At the LAK ΔSCF on r2SCAN geometries level, an In atom (with a share of the trapped electrons; neighbours O at 2.16, 2.35, 2.35 and 2.64 Å; nearest metal Ga at 3.28 Å; 3.98 Å from the defect) at interstitial H (charge -1; as a hydroxyl; nearest metals In at 2.4 Å, Zn at 2.5 Å, Ga at 2.6 Å, Zn at 2.9 Å and In at 3.0 Å) in am-InGaZnO₄ (remark: not checked against measurements; a learned potential made the glass; the structure isn't a minimum in HSE06; it may ionize in a larger cell; metals trap two of the electrons, and in HSE06 such forms are almost never as stable as charge +1; without the cell's charged background, about 0.2 eV higher per unit of positive charge) shows an In 3d chemical shift in binding energy, referenced to the average of all In sites in the defect-free film of -0.74 eV.